First-principles data

When W2RuPt (Pmmm) is calculated with LDA, the density of electronic states g(E) within roughly 0.2 eV on either side of the Fermi level is 0.568 states/eV per atom and the mean carrier speed at the Fermi energy is 5.242 10⁵ m/s.
We ran r2SCAN on Pt$_5$Au (Cmmm) and found that its density of electronic states g(E) within roughly 0.2 eV on either side of the Fermi level is 1.277 states/eV per atom.
When Sc$_2$Ni$_4$AlSi$_3$ (P$\bar{4}$m2) (+1.12% shear, axes [110] and [001]) is calculated with vdW-DF-C09, the density of electronic states g(E) within roughly 0.2 eV on either side of the Fermi level is 0.577 states/eV per atom.
We ran PBEsol on Ni$_2$AuAgSn$_4$ (P2/m) and found that its density of electronic states g(E) within roughly 0.2 eV on either side of the Fermi level is 0.443 states/eV per atom, its Voigt–Reuss–Hill shear modulus is 38.72 GPa, its E$_{VRH}$ is 103.6 GPa, its Voigt-Reuss-Hill Poisson ratio ν$_{VRH}$ is 0.337, its longitudinal acoustic velocity (polycrystalline average) is 4.037 km/s and its aggregate shear-wave velocity V$_S$ is 2.001 km/s.
When Ta$_2$Nb$_2$Ni$_5$ (Immm) is calculated with HSE12, the density of electronic states g(E) within roughly 0.2 eV on either side of the Fermi level is 0.528 states/eV per atom.
When NbMoInC (P$\bar{3}$m1) is calculated with r2SCAN+SOC, the density of electronic states g(E) within roughly 0.2 eV on either side of the Fermi level is 0.503 states/eV per atom.
When MoWSb3 (Cm) is calculated with SCAN, the density of electronic states g(E) within roughly 0.2 eV on either side of the Fermi level is 0.392 states/eV per atom.
When TaW2 (Fd-3m) is calculated with r2SCAN, the density of electronic states g(E) within roughly 0.2 eV on either side of the Fermi level is 0.767 states/eV per atom, the Voigt–Reuss–Hill shear modulus is 93.09 GPa, the E$_{VRH}$ is 250.5 GPa, the elastic tensor component C$_{11}$ is 362.6 GPa, the elastic tensor component C$_{12}$ is 223.8 GPa and the elastic tensor component C$_{44}$ is 113.3 GPa.
When TaNbWRu3 (P4mm) is calculated with TM, the density of electronic states g(E) within roughly 0.2 eV on either side of the Fermi level is 0.967 states/eV per atom.
We ran r2SCAN+SOC on ZrTaNb6 (Amm2) (+3.6% shear strain between [001] and [010]) and found that its density of electronic states g(E) within roughly 0.2 eV on either side of the Fermi level is 1.429 states/eV per atom.
We ran LDA on Mo$_2$IrAg$_2$Pt$_3$ (Pmm2) and found that its density of electronic states g(E) within roughly 0.2 eV on either side of the Fermi level is 0.953 states/eV per atom.
When L12 TaCo$_3$ (Pm$\bar{3}$m) is calculated with vdW-DF2, the density of electronic states g(E) within roughly 0.2 eV on either side of the Fermi level is 0.915 states/eV per atom and the mean carrier speed at the Fermi energy is 2.652 10⁵ m/s.